Calculations on a neutral Cu_Pd center in NbPdCu4 (F-43m) (24-atom cell) with r²SCAN yield a mean density of states in a window of roughly ±0.4 eV centred on EF of 0.517 states/eV per atom.
Calculations on a neutral Hf vacancy (8-fold site) in Hf3Ru4Fe (P4/mmm) (32-atom cell) with r²SCAN yield a mean density of states in a window of roughly ±0.4 eV centred on EF of 0.534 states/eV per atom, a spin polarisation near the Fermi level of 13.87 % and a maximum site-projected spin moment of 3.456 Bohr magnetons.
With PBEsol+DMFT, we obtain for Ti3RePd10Cu2 (Pmmm) a largest persistent d-electron local moment in the paramagnet of 0.550 Bohr magnetons, a largest instantaneous d-shell magnetic moment of 1.660 Bohr magnetons and a quasiparticle mass renormalization of 1.241.
Calculations on a (110)-oriented slab of Zr2Al3 (about 9 Å thick ({210} on the underlying cubic axes), with Sn for the outermost Al) with PBEsol yield a mean density of states in a window of roughly ±0.2 eV centred on EF of 0.781 states/eV per atom.